Calculated properties

I-43d Cu15Si4(110) on a Pnma NiSi(011) substrate by r²SCAN+rVV10 -> work of separation 3.07 J/m², shortest distance across 2.21 Å, contact potential -0.250 eV
P-3c1 Mg4Ta2O9(0001) on F-43m AlSb(111)B by r²SCAN+rVV10 -> work of separation 1.67 J/m², shortest distance across 1.79 Å, interface dipole -3.15 eV
Pnma BaCu2S2(001) on a P21 Te2O5(10-1) substrate, coincidence cell 2 by r²SCAN+rVV10 -> work of separation 1.62 J/m², shortest distance across 2.07 Å, interface dipole -2.31 eV
Cm ScAl3N4(010) [wurtzite (11-20)] on an I41/amd ZrSiO4(110) substrate by r²SCAN+rVV10 -> work of separation 1.37 J/m², shortest distance across 1.79 Å, interface dipole -1.08 eV
P2/c InTaO4(110) on Pca21 HfO2(110), fit 3 by r²SCAN+rVV10 -> work of separation 3.52 J/m², shortest distance across 1.99 Å, interface dipole 0.845 eV
Fd-3m Si(111) on R-3m GeSb2Te4(0001) by r²SCAN+rVV10 -> work of separation 0.811 J/m², shortest distance across 2.71 Å, interface dipole 0.880 eV
Fm-3m K2O(110) on a Fm-3m MgO(100) substrate by r²SCAN+rVV10 -> work of separation 0.529 J/m², shortest distance across 2.04 Å, interface dipole -1.47 eV
P-6m2 TaN(10-11) on a Fd-3m ZnAl2O4(110) substrate, coincidence cell 2 by r²SCAN+rVV10 (remark: this method failed a lab check: work of separation) -> work of separation 3.21 J/m²
R-3 CaPtF6(01-12) on a R-3m Sr3V2O8(0001) substrate by r²SCAN+rVV10 -> work of separation 0.608 J/m², shortest distance across 2.27 Å, interface dipole 2.41 eV
P63/mmc LaSeF(10-10) on a Fm-3m CaS(100) substrate by r²SCAN+rVV10 -> work of separation 0.663 J/m², shortest distance across 2.18 Å, interface dipole 0.0734 eV
I-42m Zr3GeO8(101) on a P63/mmc MoTe2(0001) substrate by r²SCAN+rVV10 -> work of separation 0.493 J/m², shortest distance across 3.03 Å, interface dipole 0.192 eV
I4/mmm Ba2SnO4(001) on a F-43m NbFeSb(100) substrate by r²SCAN+rVV10 -> work of separation 1.47 J/m², shortest distance across 1.82 Å, interface dipole -2.12 eV
R-3m RbNdS2(0001) on a P-3m1 HfS2(0001) substrate by r²SCAN+rVV10 -> work of separation 0.301 J/m², shortest distance across 3.24 Å, interface dipole -3.04 eV
Fm-3m Al(100) on a Pnma FeB(210) substrate by r²SCAN+rVV10 -> work of separation 2.98 J/m², shortest distance across 2.13 Å, contact potential -0.730 eV
Fm-3m ErAs(100) on a P63/mmc AuSn(10-11) substrate by r²SCAN+rVV10 -> work of separation 1.20 J/m², shortest distance across 2.47 Å, contact potential -0.509 eV
P42/mnm CoGa3(001) on a Fm-3m TiN(100) substrate by r²SCAN+rVV10 -> work of separation 1.79 J/m², shortest distance across 2.04 Å, contact potential 1.95 eV